{"formula": "trigonal BaBPO5 (barium borophosphate)", "sg": "P3_121", "xc": "r2SCAN meta-GGA", "formation enthalpy [eV/atom]": -2.9}
{"formula": "C-type gadolinia", "xc": "r2SCAN meta-GGA", "formation enthalpy [eV/atom]": -3.7, "experimental value": "formation enthalpy -1819.6 kJ/mol (298.15 K)"}
{"formula": "Sc6Hf3C8", "sg": "P-31m", "xc": "r2SCAN meta-GGA", "formation enthalpy [eV/atom]": -0.7}
{"formula": "orthorhombic LiBiO3 (lithium bismuthate)", "sg": "Pccn", "xc": "r2SCAN meta-GGA", "formation enthalpy [eV/atom]": -1.3}